Calculated properties

compound  case  method  remark  F-Cl separation at the saddle point (bond broken in the reaction) [Å]  lower bound on the barrier's imaginary frequency along the reaction coordinate at the transition state [cm^-1]
Si(111) with a full layer of F, one on each top Si atom  etch step ClF3(g) → ClF (near the surface, with no covalent bond to it) + 2 F (together on the site's own Si), with the surface's Si-Si (the named bond) parted (the first reaction of ClF3 near the Si-Si back bond of (*Si)3SiF), 1.15 nm² cell  r2SCAN+rVV10  a structure isn't fully relaxed  2.03  228
free sheet of graphene  etch step ClF3(g) → ClF2 (near the surface, with no covalent bond to it) + F (on 1 C), where the ClF2 is held as an anion (ClF3 breaking its Cl-F bond), 1.30 nm² cell  r2SCAN+rVV10  -  2.53  383